Simulation summary

Within GAM, Cd7S5Se2 (space group R3m) (remark: doubtful: it includes the strain energy of another functional's geometry) is found to have a formation energy of -0.50 eV/atom.
Within r²SCAN+rVV10, monoclinic CdZnAs2O7 (space group Cc) is found to have a formation energy of -1.48 eV/atom.
trigonal BaSrPCl (space group P3m1) was studied in MS2, where its formation energy equals -1.76 eV/atom.
Within rev-vdW-DF2, rhombohedral SnInRhBa (space group R3m) is found to have a formation energy of -0.35 eV/atom.
tetragonal Al4CuIr (space group I422) was studied in r²SCAN, where its formation energy equals -0.44 eV/atom.
trigonal GaIn2La3 (space group P-3m1) was studied in LDA (remark: doubtful: it includes the strain energy of another functional's geometry), where its formation energy equals -0.52 eV/atom.
Hf3Zr2S6Se4 (space group P3m1) was studied in PET-OMat-S+D3(BJ) (machine-learned potential), where its formation energy equals -1.55 eV/atom.
trigonal WGaCN (space group P3m1) was studied in LDA (remark: doubtful: it includes the strain energy of another functional's geometry), where its formation energy equals -0.07 eV/atom.
monoclinic SnPb3S4 (space group C2/m) was studied in AM05, where its formation energy equals -0.47 eV/atom.
cubic SnCoFeCr (space group F-43m) was studied in OFR2 (remark: doubtful: it includes the strain energy of another functional's geometry), where its formation energy equals 0.26 eV/atom.
Within PET-OMAD-S (machine-learned potential), tetragonal Ga4InP5 (space group I-4) is found to have a formation energy of -0.36 eV/atom.
Within r²SCAN+D3(BJ)-ATM, hexagonal InKO2 (space group P6_3/mmc) is found to have a formation energy of -1.86 eV/atom.
Within r²SCAN, MgZn4Te4S (space group I-4) is found to have a formation energy of -0.71 eV/atom.
Within PET-MAD-S 1.6 (machine-learned potential), orthorhombic ZnRhSr2 (space group Amm2) is found to have a formation energy of -0.34 eV/atom.
tetragonal CuZrY4 (space group P4/mmm) was studied in r²SCAN, where its formation energy equals -0.02 eV/atom.
Ca2Zn2AsS2Cl (space group Imm2) was studied in OFR2 (remark: doubtful: it includes the strain energy of another functional's geometry), where its formation energy equals -1.22 eV/atom.
Within HSE06, orthorhombic MoVP2 (space group Pmc2_1) (superlattice, 2/2 stacking) (remark: doubtful: it includes the strain energy of another functional's geometry) is found to have a formation energy of -0.85 eV/atom.
Within PBEsol, cubic AuNi4Yb (space group F-43m) is found to have a formation energy of -0.26 eV/atom.
Within rev-vdW-DF2, cubic Al4Sb3P (space group P-43m) is found to have a formation energy of -0.24 eV/atom.
Within BEEF-vdW, monoclinic BiCd3I3 (space group Pm) is found to have a formation energy of -0.51 eV/atom.
Within BEEF-vdW, tetragonal SnCa4As (space group P4/mmm) is found to have a formation energy of -0.74 eV/atom.
Within LDA, triclinic Mo2W8NbTa (space group P-1) (remark: doubtful: it includes the strain energy of another functional's geometry) is found to have a formation energy of -0.06 eV/atom.
hexagonal WTa4N5 (space group P-6m2) was studied in r²SCAN+SOC, where its formation energy equals -1.07 eV/atom.
ZrNbVN3 (space group Cm) was studied in PBEsol, where its formation energy equals -1.31 eV/atom.